Calculated properties

r²SCAN ΔSCF on r²SCAN+rVV10 geometries predicts that a surface Si atom (bonded to 3 Si, and to O of the adsorbate; 0.5 Å below the adsorbate-free surface's top heavy atom) beside intact adsorbed H2O on clean Si(100)-p(2×2) with buckled dimers (surface concentration Γ = 0.85 nm⁻²) has a Si 2p3/2 BE (vs. E_vac of the adsorbate-free surface, one-point calibration to experiment) of 105.22 eV, a Si 2p3/2 binding energy shift relative to the substrate peak of 0.98 eV, an initial-state contribution to the Si 2p3/2 core-level shift relative to the substrate peak of 0.85 eV and a final-state term of ΔE_B(Si 2p3/2) relative to the substrate peak of 0.13 eV.